Simulation summary

formula; system; theory; remark; oxygen-17 quadrupolar coupling C_Q [MHz]; quadrupolar asymmetry
low-density a-InGaZnO4 (ρ = 5.24 g/cm³); "O atom (bonded to 1 Ga and 3 Zn; to 1 Ga and 2 Zn without the defect; 3.40 Å from the defect) at an O vacancy (charge +2; the missing O was bonded to 1 In, 2 Ga and 1 Zn; nearest metals Ga at 1.9 Å, Ga at 2.0 Å, Zn at 2.1 Å, In at 2.5 Å and Zn at 3.7 Å)"; r²SCAN; "such values missed their lab check; a learned potential made the glass; includes a lasting rearrangement of the glass"; -1.59; 0.43